COOH adsorbed on Ru(0001) with a precoverage of 5.9 CH3 nm⁻², 1.02 nm² of surface per periodic cell by rev-vdW-DF2 (remark: this method missed its lab check on clean surfaces) => reaction energy to form it from the gases H2O, CH4 and H2 0.99 eV, change in adsorption energy relative to the clean surface (positive = weaker binding) -0.03 eV
N_O near the a-Al2O3/a-In3GaZn2O8 interface, 6.9 Å into the amorphous In3GaZn2O8 from interface 1, at a site bonded to 1 Ga + 1 In + 2 Zn, Fermi level at the VBM of amorphous In3GaZn2O8, against N2 molecules and O2 molecules by r²SCAN (remark: one site in one model; includes a wider rearrangement of the stack; not converged with the cell's size; its depth differs with its charge; not checked against measurements) => E_form(q = +4) 1.11 eV
EtCp adsorbed on Ir(100) by optB88-vdW//rev-vdW-DF2 (remark: the same calculation in rev-vdW-DF2 missed its lab check) => formation energy (reference species: CH4(g), H2(g)) 3.99 eV
COOH adsorbed on Mo(110) precovered with 2.3 (EtCp) per nm², 1.75 nm² cell by r2SCAN+rVV10//rev-vdW-DF2 (remark: the same calculation in rev-vdW-DF2 missed its lab check on clean surfaces) => reaction energy to form it from the gases H2O, CH4 and H2 0.88 eV
Si monovacancy in the vicinity of the Si0.75Ge0.25(110)/SiO2 interface with Si0.75Ge0.25 biaxially strained to the Si lattice parameter, z = 0.8 Å into Si0.75Ge0.25 from interface 2, NN: 1 O + 3 Si, E_F = Si0.75Ge0.25 VBM, against Si by HISS (remark: one site in one model; includes a wider rearrangement of the stack; its rebonding leaves an atom further out short of a bond; not checked against measurements) => E_form(q = +1) 3.31 eV
O_i near the SiO2/Si(001) interface, biaxially compressed by 1.5%, 0.1 Å into the Si from interface 1, bonded to 2 Si at charge 0 and to 2 Si at charge -2, E_F at the Si VBM, vs. O2 molecules by r²SCAN (remark: one site in one model; its rebonding leaves an atom further out short of a bond; not checked against measurements) => E_form(q = -1) -0.83 eV, E_form(q = -2) -0.16 eV
N_O close to the SiO2–Si3N4 interface, 0.3 Å into the amorphous SiO2 from interface 2, at a site bonded to 2 Si, Fermi level at the VBM of amorphous Si3N4, against N2 molecules and O2 molecules by HISS (remark: one site in one model; not checked against measurements) => E_form(q = +1) 6.33 eV, E_form(q = 0) 5.48 eV, E_form(q = -1) 6.48 eV
adsorbed SiCH3 on the Ni-terminated δ-phase Ni2Si(100) slab (lattice parameters b < a < c) with a preadsorbed PF3 coverage of 2.9 nm⁻², 1.05 nm² of surface per periodic cell by r2SCAN+rVV10//rev-vdW-DF2 (remark: the same calculation in rev-vdW-DF2 missed its lab check on clean surfaces) => reaction energy to form it from the gases CH4, SiH4 and H2 -0.85 eV, change in adsorption energy relative to the clean surface (positive = weaker binding) 0.03 eV
SiHI2 on Si-terminated tetragonal WSi2(112) in the presence of preadsorbed oxygen (12.9 × 10¹⁴ atoms/cm²), 1.24 nm² of surface per periodic cell by RPBE//rev-vdW-DF2 (remark: the same calculation in rev-vdW-DF2 missed its lab check on clean surfaces; the surface itself rearranges; may include a further rebuilding of the surface) => reaction energy to form it from the gases HI, SiH4 and H2 -0.77 eV
F dopant at the O site of amorphous Ga-Zn-O with cation ratio Ga:Zn = 5:1, O site, pre-defect bonds to Ga of 1.84/1.88/1.90 Å, E_F = E_C, vs. ½F2 and ½O2 by HSE06 (relaxed in HSE06) (remark: a learned potential made the glass; not checked against measurements; one site in one model) => E_form, charge state +1 0.29 eV
O vacancy near the amorphous Y2O3/amorphous SiO2 interface, 4.3 Å from interface 1 on the amorphous Y2O3 side, bonded to 3 Y atoms, E_F at the valence-band top of amorphous Y2O3, relative to molecular O2 by r²SCAN (remark: one site in one model; not checked against measurements) => E_form(q = +1) 3.01 eV, E_form(q = 0) 6.65 eV
SiHI2 adsorbed on Ni/Si-terminated NiSi(111) precovered with 1.7 CH2CHCH2 per nm², 1.16 nm² cell by optB88-vdW//rev-vdW-DF2 (remark: the same calculation in rev-vdW-DF2 missed its lab check on clean surfaces; an adsorbed state may be short-lived) => reaction energy to form it from the gases HI, SiH4 and H2 -2.78 eV, change in adsorption energy relative to the clean surface (positive = weaker binding) 0.02 eV